First-principles data

Within r²SCAN with HSE06 band edges, I incorporated on the As sublattice in B3 aluminum arsenide (at the chemical-potential limit giving the lowest formation energy, Δμ(I) = -1.06 eV, Δμ(As) = -1.25 eV (elemental references)) (remark: not converged with the cell's size; not checked against measurements) is found to have a defect formation energy of the +2 charge state for E<sub>F</sub> at the valence band edge of -0.33 eV, a defect formation energy of the +1 charge state for E<sub>F</sub> at the valence band edge of 1.31 eV, a defect formation energy of the 0 charge state for E<sub>F</sub> at the valence band edge of 3.13 eV and an E<sub>form</sub> (E<sub>F</sub> at midgap) of 1.76 eV.